Simulation summary

crystal; space group; system; functional; remark; result
C5H4N2Se2; P21/m, #11; biaxial ε∥ = -1%, (010) plane; rVV10; -; volume 11.8 Å³/atom
HfLi4Zn; F-43m, #216; -; DFT-PBEsol; -; density of states within about 0.2 eV of the Fermi level 0.364 states/eV per atom
SrWF6; Fm-3m, #225; initially in the Fm-3m phase; DFT (LDA); doubtful: the average over energy may be far from the value at the Fermi level itself, and can even change the other way; density of states within about 0.2 eV of the Fermi level 1.840 states/eV per atom
UCoP2; P4/nmm, #129; -; DFT-HSE06; -; "density of states within about 0.2 eV of the Fermi level 0.379 states/eV per atom; spin polarisation near the Fermi level -5.52 %; largest spin moment on one atom 1.808 μB"